Calculated properties

formula; space group; case; functional; remark; result
monoclinic (P21/c) ZrO2 with La on 3.12% and Sc on 3.12% of cation sites and compensating vacancies on 1.56% of O sites; -; fully relaxed Zr30LaScO63 supercell, one special quasi-random structure; r²SCAN+rVV10; -; "mean static k value at fixed strain 20.1; smallest eigenvalue of the static εr tensor at zero strain change 16.8; intermediate principal static dielectric constant (strain-clamped) 21.2; highest principal component of the static clamped-strain permittivity 22.3"
Ru2Al3; I4/mmm; free-standing 0.44 nm thick (110) film, 2 atomic layers, 300 K, current along [1-1-1]; DFT-r2SCAN; "not checked against measurements; magnetic here, unlike the bulk, perhaps spuriously; functionals differ widely on its moments"; "conductance per unit width in the ballistic limit (Fermi energy shifted by -0.2 eV) 4.02 G₀/nm; conductance per unit width in the ballistic limit (Fermi energy shifted by -0.1 eV) 3.94 G₀/nm; conductance per unit width in the ballistic limit (Fermi energy shifted by +0.1 eV) 3.54 G₀/nm; conductance per unit width in the ballistic limit (Fermi energy shifted by +0.2 eV) 2.90 G₀/nm"
Zn diffusion along the (10-12)[1-210] symmetric tilt grain boundary in hcp Ru; -; -; DFT-r2SCAN; this method missed its lab check; "Q along [1-210] (formation + migration) 3.51 eV; Q along [10-1-1] (formation + migration) 3.87 eV"
zinc-blende Si0.5Ge0.5; -; O–P complex (O_i–P_Ge), ordered-alloy host, q=-1, C2v defect symmetry; RPBE at r²SCAN's lattice; -; "average O–Si bond length (2 bonds of the defect O, 64-site supercell, single k-point) 1.752 Å; average P–Si bond length (2 bonds of the defect P, 64-site supercell, single k-point) 2.286 Å"
amorphous oxide with a metal composition of In:Ga:Zn = 3:1:1; -; "Zn atom (bonded to 4 O; 2.09 Å from the defect) at an O vacancy (charge +2; the missing O was bonded to 3 In and 1 Zn; nearest metals Zn at 2.1 Å, In at 2.3 Å, In at 2.4 Å, In at 2.6 Å and Ga at 3.8 Å)"; DFT-r2SCAN; "not checked against measurements; a learned potential made the glass; without the cell's charged background, about 0.2 eV higher per unit of positive charge; with the core hole its sign may differ"; "initial-state contribution to the Zn 1s binding energy shift from the average over Zn atoms in the defect-free film 0.51 eV; initial-state Zn 1s core-level binding energy shift relative to the same atom in the defect-free structure 0.58 eV"
tetragonal rutile stannic oxide; -; Cd incorporated on the Sn sublattice (Cd_Sn), charge -1, spin 1/2, about C2h symmetry, nucleus: Sn with 6 O at 2.04 to 2.07 Å, 2.04 Å from the atom with the most spin, mean of 2 alike; DFT-HSE06; -; "net unpaired spin inside the atomic Voronoi polyhedron -0.002 electrons; local s-channel spin population (PAW-sphere projection) -0.003 electrons; p contribution to the site's PAW-sphere spin magnetisation -0.002 electrons; atomic d spin population ρd (PAW sphere) 0.004 electrons; f-orbital spin population in the atom's PAW sphere 0.001 electrons"
F⁻-induced Si–Ge bond scission in the SiGe model cluster Si(GeH3)(SiH3)(OH)-GeH3 in water; -; 3 additional explicit H₂O, etchant at 1 mol L⁻¹, associative reaction path; ωB97M-V/SMD//B3LYP-D4; "this method missed its lab check; the change with temperature is unreliable; ωB97M-V's barriers for Ge and SiGe are far above those from measured etch rates"; "activation free energy at 80 °C (largest rise from the reactants or any earlier minimum) 52.4 kJ mol⁻¹; log10 of the Eyring rate constant per bond (s⁻¹) at 80 °C and 1 M etchant 5.1"
reaction MoOF4 + CH3CH(CH3)OH → MoO(CH3CH(CH3)O)F3 + HF in the gas phase; -; -; CCSD(T)//ωB97X-D3(BJ); the same calculation in ωB97M-V missed its lab check on transition metals' reaction enthalpies; ΔH_rxn at 298 K -23.8 kJ mol⁻¹
near-interface O vacancy complexed with 2 H atoms at a-Al2O3/β-Ga2O3(-201); -; distance from interface 1 into the amorphous Al2O3: 3.1 Å; DFT-r2SCAN; "one site in one model; a lower structure may be missing; its depth differs with its charge; not checked against measurements"; "energy released on binding 2 free H atoms at constant charge +2 4.91 eV; binding energy (positive if bound) relative to 2 free H atoms (Fermi level at the CBM of β-Ga2O3) 4.91 eV"
amorphous Ta2O5 with 4.7 OH groups/nm²; -; "Si atom (in C5H16NSi, which has no bond to the surface; bonded to 3 C and N) of reacted SiMe3(NMe2) (turned into C5H16NSi (with H from the slab, with no bond to the surface)), coverage = 0.79/nm2"; r²SCAN+rVV10; "one small patch, and a learned potential made the glass; the surface is metastable, as it has a lower form; other products may be lower"; "minimum bond distance r_min(Si–C) 1.84 Å; longest Si–C bond 1.86 Å; d(Si–N) 1.85 Å; Δz above the uppermost heavy atom of the adsorbate-free surface 0.5 Å"
amorphous In-Ga-Zn oxide (In:Ga:Zn = 1:3:2); -; "Ga atom (bonded to 5 O; 3.72 Å from the defect) at an O vacancy (charge +2; the missing O was bonded to 1 In, 1 Ga and 2 Zn; nearest metals Ga at 1.9 Å, Zn at 2.3 Å, Zn at 2.3 Å, In at 2.8 Å and Zn at 3.4 Å)"; LAK on r²SCAN geometries; "such values missed their lab check; a learned potential made the glass"; quadrupole interaction constant C_Q of the ⁷¹Ga nucleus -12.8 MHz
the third intermediate in the aqueous cleavage of the Si-P bond of SiF3-PH2 (a cluster model of phosphorus-doped silicon) by HF; -; "3 further explicit waters, etchant at 1 mol/L, associative path; at this point: adduct"; B3LYP-D4/C-PCM; -; "Si(central)–P(leaving) bond length 2.566 Å; new Si–O bond length 1.822 Å; angle between the newly formed bond and the leaving-group bond 87 degrees"